According to DFT-PBE, neutral V_In in rock-salt indium mononitride (32-atom cell, N-rich) has a formation enthalpy of 4.13 eV. At the DFT-PBE level, a thin (100)-oriented layer of Ni2GeSi (about 9 Å thick, with Pd for the outermost Ge) shows a density of states within about 0.2 eV of the Fermi energy of 0.492 states/eV per atom.